CCSD(T)//ωB97X-D3(BJ) predicts that the gas-phase dissociative electron attachment e⁻ + SiF2(OSiMe3) → SiF2⁻ + OSiMe3 (remark: not checked against measurements) has a thermochemical onset at 0 K of 3.51 eV.

PBE0-D3(BJ)//ωB97X-D3(BJ) gives the gas-phase dissociative ionization e⁻ + AsMe2(tBu) → AsMe2 + tBu⁺ + 2 e⁻ (remark: not checked against measurements) a thermochemical onset at 0 K of 9.04 eV.

r2SCAN-D4//ωB97X-D3(BJ) predicts that the gas-phase dissociative ionization e⁻ + SbMe2(OSiMe3) → SbMe2 + OSiMe3⁺ (rearranged) + 2 e⁻ (remark: not checked against measurements) has a thermochemical onset at 0 K of 9.66 eV.

CCSD(T)//ωB97X-D3(BJ) gives dissociative ionization of gaseous HfF4(C2H4) by electron impact to give HfF4 + C2H4⁺ + 2 e⁻ (remark: not checked against measurements) a thermochemical onset at 0 K of 10.79 eV.

B2GP-PLYP-D3(BJ)//ωB97X-D3(BJ) gives the gas-phase dissociative ionization e⁻ + WO2(OtBu)2 → WO(OtBu)2 + O⁺ + 2 e⁻ (remark: not checked against measurements) a thermochemical onset at 0 K of 20.76 eV.

B2GP-PLYP-D3(BJ)//ωB97X-D3(BJ) predicts that the gas-phase dissociative electron attachment e⁻ + SbH(iPr)2 → Sb(iPr)2⁻ + H (remark: not checked against measurements) has a thermochemical onset at 0 K of 1.71 eV.

CCSD(T)//ωB97X-D3(BJ) gives the gas-phase dissociative ionization e⁻ + GeCl2(OEt) → GeCl2⁺ + OEt + 2 e⁻ (remark: not checked against measurements; a structure keeps a stray imaginary mode) a thermochemical onset at 0 K of 11.93 eV.

B2GP-PLYP-D3(BJ)//ωB97X-D3(BJ) predicts that the gas-phase ion-pair formation e⁻ + Sc(OH)(OEt)2 → Sc(OEt)2⁺ + OH⁻ + e⁻ (remark: not checked against measurements) has a thermochemical onset at 0 K of 9.28 eV.

CCSD(T)//ωB97X-D3(BJ) predicts that the gas-phase dissociative electron attachment e⁻ + ScCl2(NMe2) → ScCl2 + NMe2⁻ (remark: not checked against measurements) has a thermochemical onset at 0 K of 3.81 eV.

B2GP-PLYP-D3(BJ)//ωB97X-D3(BJ) predicts that the dissociative ionization of AsH2(hmds) in the gas phase forming the AsH2⁺ fragment ion, neutral bis(trimethylsilyl)amido and 2 electrons (hmds: bis(trimethylsilyl)amido) (remark: not checked against measurements) has a thermochemical onset at 0 K of 12.35 eV.

ωB97M-V//ωB97X-D3(BJ) predicts that the reaction W(CO)4(thf)(g) + e⁻ → W(CO)4⁻(g) + THF(g) (thf: tetrahydrofuran) (remark: not checked against measurements) has a thermochemical onset at 0 K of -0.30 eV.

CCSD(T)//ωB97X-D3(BJ) predicts that the Au(PF3) + Cl⁺ + 2e⁻ channel in the electron ionization of gas-phase AuCl(PF3) (remark: not checked against measurements) has a thermochemical onset at 0 K of 17.40 eV.

PBE0-D3(BJ)//ωB97X-D3(BJ) gives t-C4H9⁺ formation by electron-impact dissociative ionization of gas-phase Sc(t-C4H9)Cl2, e⁻ + Sc(t-C4H9)Cl2 → t-C4H9⁺ + ScCl2 + 2 e⁻ (remark: not checked against measurements) a thermochemical onset at 0 K of 9.36 eV.

CCSD(T)//ωB97X-D3(BJ) predicts that the gas-phase dissociative ionization e⁻ + NiCl2(NCMe) → NiCl(NCMe)⁺ + Cl + 2 e⁻ (NCMe: acetonitrile) (remark: not checked against measurements) has a thermochemical onset at 0 K of 10.75 eV.

ωB97M-V//ωB97X-D3(BJ) predicts that the gas-phase dissociative ionization e⁻ + TiCl3(Me-amd) → TiCl2(Me-amd) + Cl⁺ + 2 e⁻ (Me-amd: N,N'-dimethylacetamidinato) (remark: not checked against measurements) has a thermochemical onset at 0 K of 16.15 eV.

r2SCAN-D4//ωB97X-D3(BJ) predicts that the gas-phase dissociative ionization e⁻ + TeCl(OtBu) → Te(OtBu)⁺ + Cl + 2 e⁻ (remark: not checked against measurements) has a thermochemical onset at 0 K of 10.57 eV.